DFT results

Fe3In2 [R-3m]; DFT (r2SCAN); largest atomic magnetic moment: 2.70 Bohr magnetons; magnetisation μ0M: 1.07 T; modulus of the electron spin polarization P(EF): 47 %; energetic preference for ferromagnetism over the lowest-lying alternative ordering: 13 meV per magnetic atom
FeNi8 [#139]; DFT (r2SCAN); largest atomic magnetic moment: 3.11 Bohr magnetons; magnetisation μ0M: 1.05 T; modulus of the electron spin polarization P(EF): 58 %; energetic preference for ferromagnetism over the lowest-lying alternative ordering: 57 meV per magnetic atom
Nd63W [#225]; DFT (r2SCAN) (remark: 4f moments left out; the magnetic order is undecided); largest atomic magnetic moment: 0.36 Bohr magnetons; magnetisation μ0M: 0.00 T; modulus of the electron spin polarization P(EF): 0.00 %
ErCo3Ni2 [#191]; DFT (r2SCAN) (remark: 4f moments left out); largest atomic magnetic moment: 1.86 Bohr magnetons; magnetisation μ0M: 0.84 T; modulus of the electron spin polarization P(EF): 70 %; energetic preference for ferromagnetism over the lowest-lying alternative ordering: 25 meV per magnetic atom